First-principles data

LDA gives Mg2STe in P3m1 (remark: doubtful) a hole conductivity effective mass (directional harmonic mean) of 0.449 m_0.
r2SCAN gives K2HfWO6 in Fm-3m (remark: doubtful) a hole conductivity effective mass (directional harmonic mean) of 1.585 m_0.
TASK predicts that GaAlBAs3 in C2221 has a hole conductivity effective mass (directional harmonic mean) of 0.237 m_0.
r2SCAN gives NaLuSb2O6 in R3 (remark: doubtful: two programs disagree under PBEsol) a hole conductivity effective mass (directional harmonic mean) of 1.743 m_0.